[PET-OMAD-S (machine-learned potential)] SrPd2GaP (space group #107): lowest optical-branch frequency at the BZ center (negative for an imaginary mode) = 91.87 cm^-1
[PBEsol] CGeSi8 (space group R3m): lowest optical-branch frequency at the BZ center (negative for an imaginary mode) = 67.12 cm^-1
[HSE06] RuPt2RhAl2 (space group P-4m2): lowest optical-branch frequency at the BZ center (negative for an imaginary mode) = 65.70 cm^-1
[HISS] Hf2CuIn (space group #123): lowest optical-branch frequency at the BZ center (negative for an imaginary mode) = 81.07 cm^-1
[PBE0] K2SeCl4 (space group #139), using the K2TeCl4 cell parameters: lowest optical-branch frequency at the BZ center (negative for an imaginary mode) = 51.21 cm^-1
[PBEsol] Sc5Ru (space group C2/m): lowest optical-branch frequency at the BZ center (negative for an imaginary mode) = 110.2 cm^-1
[PET-OMat-S (machine-learned potential)] Pt2CuGa2 (space group P-3m1): lowest optical-branch frequency at the BZ center (negative for an imaginary mode) = 78.18 cm^-1
[HSE06] NbCo2Cu (space group P4/mmm), on the lattice of NbRh2Cu (remark: doubtful): lowest optical-branch frequency at the BZ center (negative for an imaginary mode) = 85.72 cm^-1
[PBEsol] ZrTiFeAl3 (space group R3m): lowest optical-branch frequency at the BZ center (negative for an imaginary mode) = 110.6 cm^-1
[PBEsol] ordered Ba0.5Ca0.5AgSn (space group #44), biaxially strained by -2.25% in the (100) plane, cell otherwise fixed: lowest optical-branch frequency at the BZ center (negative for an imaginary mode) = 55.95 cm^-1
[r²SCAN] stannite Cu2MnSnS4 (space group I-42m), +0.5% biaxial strain in the (110) plane: lowest optical-branch frequency at the BZ center (negative for an imaginary mode) = 71.83 cm^-1
[r²SCAN] ordered Mg0.5Hg0.5S (space group #160): lowest optical-branch frequency at the BZ center (negative for an imaginary mode) = 44.97 cm^-1, orientation-averaged phonon thermal conductivity at room temperature = 3.349 W/(m K), lattice thermal conductivity κ⊥ (normal to c) at room temperature = 4.264 W/(m K), c-axis phonon thermal conductivity κph at room temperature = 1.518 W/(m K), average lattice thermal conductivity of the isotopically pure crystal at room temperature = 3.404 W/(m K)